tetragonal Bi8Ca4Pd3 (space group P-4m2, tetragonal) | r²SCAN+rVV10 | wavelength (dip in reflectance) 400 nm | reflectance (dip in reflectance) 33 %